Calculated properties

Crystal & Symmetry & System & Functional & Remark & Result \\
\hline
ordered Mg0.25Zn0.75Se & P-43m, cubic & Gd(Mg) center, an ordered alloy, with chemical potentials relative to the elements of 0 eV for Gd and 0 eV for Mg & r2SCAN with HSE06 band edges + a hydrogenic model with r2SCAN's band mass & the guest's 4f shell is frozen; not checked against measurements & formation energy E_f of the defect with charge 0 for a Fermi level at the top of the valence band 0.51 eV \\
YAG (Al5Y3O12) & Ia-3d, cubic & Fe(Y) center, in the growth that favours it most, with chemical potentials relative to the elements of -2.59 eV for Fe and -8.43 eV for Y & r2SCAN with HSE06 band edges & not checked against measurements & formation energy E_f of the defect with charge +1 for a Fermi level at the top of the valence band 0.41 eV; formation energy E_f of the defect with charge 0 for a Fermi level at the top of the valence band 1.37 eV; formation energy E_f of the defect with charge -1 for a Fermi level at the top of the valence band 4.82 eV; formation energy E_f of the defect with charge -2 for a Fermi level at the top of the valence band 10.78 eV; formation energy for E_F in the middle of the band gap 1.37 eV \\